DFT results

We ran PBEsol on r2SCAN+rVV10 geometries on a T-phase (P42/nmc) ZrO2 (110) film with 4 layers of metal ions and vacuum on both sides (orientation given for a 3.6 × 3.6 × 5.2 Å bulk cell, top and bottom each with 2 × (O exchanged for 2 F) per 26 Å²) (remark: not checked against measurements) and found that its energy of the crystal that it was cut from relative to the bulk monoclinic (P21/c) phase is 78.7 meV per cation.
We ran r2SCAN on r2SCAN+rVV10 geometries on a vacuum-separated Hf0.5Zr0.5O2 (101) slab containing 8 cation planes and constructed from the non-centrosymmetric orthorhombic structure (space group Pca2_1) (polarization along c, Hf and Zr on alternating planes, (1×2) surface cell of 74 Å² with 1 OH⁻ bound to the positive side and 1 H⁺ to the negative side) (remark: not checked against measurements) and found that its energy of the crystal that it was cut from relative to the bulk monoclinic (P21/c) phase is 54.6 meV per cation.
When a T-phase (P42/nmc) HfO2 (101) film with 2 layers of metal ions and vacuum on both sides (indexed using lattice constants 3.6 × 3.6 × 5.2 Å, uncoated, variable-cell relaxation in plane, as-cut area basis) is calculated with one-shot HSE06 on r2SCAN+rVV10 orbitals and geometries (remark: not checked against measurements), the energy of the crystal that it was cut from relative to the bulk monoclinic (P21/c) phase is 155.5 meV per cation.